Calculated properties

According to GGA-PBEsol, cubic cesium lead fluoride (space group Pm-3m, cubic) has a conduction-band effective mass of 0.41 m0.

According to revTPSS, LiAg2Cl3 (space group Cmcm) has a conduction-band effective mass of 0.33 m0.

According to LDA, Sc2GaF9 (space group P-3m1) (-3.6% uniaxial strain along [0001], other dimensions held) (remark: doubtful: differences from other cells or methods may come from unequal k-meshes, smearings or other settings) has a conduction-band effective mass of 3.74 m0.

According to r²SCAN, NaLi3Nb4O12 (space group Im-3m, cubic) (remark: doubtful) has a conduction-band effective mass of 0.42 m0.

According to LAK, CaB2S4 (space group Cccm, orthorhombic) has a conduction-band effective mass of 0.60 m0.

According to r²SCAN, monoclinic zirconium dioxide (+6.75% shear deformation between [100] and [010]) has a conduction-band effective mass of 2.12 m0.

At the GGA-PBEsol level, InAl3BAs5 (space group Cm, monoclinic) shows a conduction-band effective mass of 0.39 m0.

According to r2SCAN+rVV10, AlBN2 (space group Pmma, orthorhombic) has a conduction-band effective mass of 0.49 m0.

At the BEEF-vdW level, Al4P3Sb (space group P-4m2, tetragonal) (lattice parameters set to Al4As3Sb values) shows a conduction-band effective mass of 0.18 m0.

At the HSE level, SrCuSeF (space group P4/nmm, tetragonal) (lattice parameters set to SrCuSF values) shows a conduction-band effective mass of 0.31 m0.

According to GGA-PBEsol, ZnGa4As4S (space group R3m, rhombohedral) has a conduction-band effective mass of 0.04 m0.

At the HSE level, HAlTeO5 (space group C2/c, monoclinic) shows a conduction-band effective mass of 0.49 m0.

According to r²SCAN, cubic barium zirconate (space group Pm-3m, cubic) (-3% equibiaxial strain in (110)) has a conduction-band effective mass of 0.49 m0.

According to SCAN+rVV10, ScInAl2N4 (space group Cmmm, orthorhombic) (remark: doubtful) has a conduction-band effective mass of 0.33 m0.

At the vdW-DF-cx level, HgZn5S4Te2 (space group R3, rhombohedral) shows a conduction-band effective mass of 0.13 m0.

At the GGA-PBEsol level, CsAlS2 (space group C2/c, monoclinic) (uniaxial [010] strain of -1.5%) shows a conduction-band effective mass of 0.32 m0.

According to TM, SbAs3Te6 (space group P2_1/m, monoclinic) (+1.2% equibiaxial strain in (001)) has a conduction-band effective mass of 0.22 m0.

According to r²SCAN, Ca2AsN3 (space group Cmc2_1, orthorhombic) (remark: doubtful) has a conduction-band effective mass of 0.92 m0.

Experimentally, SiC (phase not stated) at ambient pressure has an electron mass of 0.6 m_e (mean value). At the GGA-PBEsol level, 21R-silicon carbide (space group R3m, rhombohedral) (at 6 GPa) shows a conduction-band effective mass of 0.50 m0.

According to GGA-PBEsol, Ga3AlPAs3 (space group P3m1, trigonal) (-1% equibiaxial strain in (10-10)) has a conduction-band effective mass of 0.14 m0.

At the r²SCAN level, Cd8S6TeSe (space group Pm, monoclinic) shows a conduction-band effective mass of 0.14 m0.

According to r²SCAN, Cs2PdHg2Cl8 (space group C2/m, monoclinic) has a conduction-band effective mass of 2.13 m0.

At the r2SCAN+D3(BJ) level, xenon (Xe) (space group P6_3/mmc, hexagonal) (at 6 GPa) (remark: doubtful) shows a conduction-band effective mass of 0.50 m0.

At the GGA-PBEsol level, ZrSiC2 (space group P3m1, trigonal) shows a conduction-band effective mass of 0.30 m0.

According to MS2, Li2MnSiSe4 (space group I-42m, tetragonal) has a conduction-band effective mass of 1.75 m0.

According to N12, BaB2PbO6 (space group R-3) has a conduction-band effective mass of 0.97 m0.

At the rev-vdW-DF2 level, SnGe3Se3Te (space group Pm, monoclinic) (+2.4% biaxial strain parallel to (001), zero out-of-plane strain) shows a conduction-band effective mass of 0.24 m0.

Experimentally, InSe (phase not stated) has an electron mass of 0.143 m_e. According to HSE06+D3, indium monoselenide (InSe) (space group C2/m, monoclinic) has a conduction-band effective mass of 0.24 m0.

According to N12, Cd2HfTiO6 (space group R3) (-3% uniaxial strain along [0001]) (remark: doubtful) has a conduction-band effective mass of 2.51 m0.

According to TPSS, LiCuZnHfS4 (space group P222, orthorhombic) (uniaxial [010] strain of +1%) has a conduction-band effective mass of 0.51 m0.

At the MGGAC level, SnSi5N8 (space group Pm, monoclinic) (+6.75% shear deformation between [010] and [001]) shows a conduction-band effective mass of 0.54 m0.

According to LAK, Cd4OS3 (space group Pmn2_1, orthorhombic) has a conduction-band effective mass of 0.16 m0.